First-principles data

[r²SCAN] a-InGaZnO₄ (cooling rate 270 K/ps), Zn atom (bonded to 5 O at 1.98 to 2.34 Å), no defects, quench #5 (remark: such values missed their lab check; a learned potential made the glass): quadrupole coupling C_Q of ⁶⁷Zn = -22.8 MHz, field-gradient asymmetry η = 0.71